We ran PET-MAD-S 1.6 (machine-learned potential) on SnCdSeTe (P4/mmm) and found that its Hill-averaged shear modulus GH is 25.82 GPa, its Hill-averaged Young's modulus is 66.18 GPa, its second-order elastic constant C11 is 94.51 GPa, its second-order elastic constant C12 is 47.23 GPa, its second-order elastic constant C13 is 21.27 GPa and its second-order elastic constant C33 is 90.28 GPa.

We ran DFT-LDA on cubic Hg4Te3Se (P-43m, #215) (using the Cd4Te3Se cell parameters) (remark: doubtful: the k-mesh, or the interpolation on it, may be too coarse) and found that its Hill-averaged shear modulus GH is 10.68 GPa, its Hill-averaged Young's modulus is 30.07 GPa, its second-order elastic constant C11 is 61.92 GPa, its second-order elastic constant C12 is 50.45 GPa, its second-order elastic constant C44 is 16.18 GPa and its isotropic Poisson ratio (VRH) is 0.408.

We ran PET-OMat-S (machine-learned potential) on RuNi3Ge2Si2 (Pm) and found that its Hill-averaged shear modulus GH is 73.12 GPa and its Hill-averaged Young's modulus is 190.6 GPa.

In the lab, Sn (Fd-3m) shows a C11 of 69 GPa (cubic, single crystal), a C12 of 29 GPa (diamond) and a C44 of 36.2 GPa (semiconducting form). In the lab, Sn (I41/amd) shows a shear modulus of 20.8 GPa (polycrystal, rolled) and a Poisson's ratio of 0.33 (293 K, annealed). In the lab, Sn (body-centred tetragonal, I41/amd) shows a Young's modulus of 55 GPa. When α-elemental tin is calculated with PET-OMAD-S (machine-learned potential), the Hill-averaged shear modulus GH is 18.46 GPa, the Hill-averaged Young's modulus is 48.27 GPa, the second-order elastic constant C11 is 57.79 GPa, the second-order elastic constant C12 is 33.83 GPa, the second-order elastic constant C44 is 24.67 GPa and the isotropic Poisson ratio (VRH) is 0.308.

When monoclinic Sn2GeSiO8 (C2/m, #12) is calculated with SevenNet-l3i5 (machine-learned potential), the Hill-averaged shear modulus GH is 112.2 GPa, the Hill-averaged Young's modulus is 284.9 GPa, the isotropic Poisson ratio (VRH) is 0.270, the polycrystalline longitudinal sound velocity is 7.664 km s⁻¹, the polycrystalline shear wave velocity is 4.301 km s⁻¹ and the Debye temperature from elastic constants is 648.0 K.

We ran EAM (force field) on Co7PtPd6 (P4/mmm) and found that its Hill-averaged shear modulus GH is 64.27 GPa, its Hill-averaged Young's modulus is 173.8 GPa, its second-order elastic constant C11 is 299.6 GPa, its second-order elastic constant C12 is 120.0 GPa, its second-order elastic constant C13 is 172.9 GPa and its second-order elastic constant C33 is 230.7 GPa.

When monoclinic Mn2AlSb (P21, #4) is calculated with MACE-MPA-0 (machine-learned potential), the Hill-averaged shear modulus GH is 50.00 GPa and the Hill-averaged Young's modulus is 125.5 GPa.

When ScAgF4 (R-3m) is calculated with PET-MAD-S 1.6+D3(BJ) (machine-learned potential), the Hill-averaged shear modulus GH is 28.38 GPa, the Hill-averaged Young's modulus is 76.95 GPa, the second-order elastic constant C11 is 134.9 GPa, the second-order elastic constant C12 is 83.65 GPa, the second-order elastic constant C13 is 62.20 GPa and the second-order elastic constant C33 is 120.2 GPa.

We ran MACE-MPA-0 (machine-learned potential) on tetragonal CaPdCdGa2 (P4/nmm, #129) and found that its Hill-averaged shear modulus GH is 16.34 GPa, its Hill-averaged Young's modulus is 44.36 GPa, its second-order elastic constant C11 is 62.06 GPa, its second-order elastic constant C12 is 37.95 GPa, its second-order elastic constant C13 is 50.09 GPa and its second-order elastic constant C33 is 80.68 GPa.

When tetragonal NiCdZn2 (P4/mmm, #123) is calculated with PET-OMat-S (machine-learned potential), the Hill-averaged shear modulus GH is 22.91 GPa, the Hill-averaged Young's modulus is 62.71 GPa, the second-order elastic constant C11 is 112.4 GPa, the second-order elastic constant C12 is 70.26 GPa, the second-order elastic constant C13 is 73.27 GPa and the second-order elastic constant C33 is 77.84 GPa.

When monoclinic Nb2CoAlS2 (Pm, #6) is calculated with PET-OMat-S (machine-learned potential), the Hill-averaged shear modulus GH is 69.34 GPa and the Hill-averaged Young's modulus is 179.2 GPa.

When monoclinic CuCo2BiO4 (C2/m, #12) is calculated with MACE-MPA-0 (machine-learned potential), the Hill-averaged shear modulus GH is 37.35 GPa, the Hill-averaged Young's modulus is 99.54 GPa, the isotropic Poisson ratio (VRH) is 0.333, the polycrystalline longitudinal sound velocity is 4.385 km s⁻¹, the polycrystalline shear wave velocity is 2.196 km s⁻¹ and the Debye temperature from elastic constants is 318.7 K.